Computed values

Task: estimate the RPBE + harmonic transition-state theory on rescaled rev-vdW-DF2 geometries and vibrations result for inward diffusion of B at the Al/Ru-terminated RuAl(110) surface (1.3 B atoms/nm², from its most stable site up to 2.15 Å deep to that 2.15 to 4.3 Å deep) (remark: not checked against measurements).
Answer: common logarithm of the first-order rate constant (s⁻¹) at 200 °C -1.2, common logarithm of the first-order rate constant (s⁻¹) at 300 °C 1.3 and common logarithm of the first-order rate constant (s⁻¹) at 400 °C 3.1

Task: estimate the RPBE + harmonic transition-state theory on rescaled rev-vdW-DF2 geometries and vibrations result for N diffusion into the stepped Ir(211) surface (4 N adatoms per cell (5.5 per nm²), the least tightly bound one going from its lowest-energy absorbed state up to 2.15 Å deep to the lowest-energy one 2.15–4.3 Å deep, the rest staying on the surface) (remark: not checked against measurements).
Answer: common logarithm of the first-order rate constant (s⁻¹) at 200 °C -12.7, common logarithm of the first-order rate constant (s⁻¹) at 300 °C -8.2 and common logarithm of the first-order rate constant (s⁻¹) at 400 °C -5.0